Calculated properties

crystal & system & method & remark & segregation energy at the most stable site, relative to a substitutional site in bulk Cu (negative = favorable segregation) [eV] \\
\hline
fcc Cu Σ19(331)[1-10] STGB containing a solute Pd atom & A = 1.11 nm² per solute & r2SCAN meta-GGA & this method missed its lab check & -0.19 \\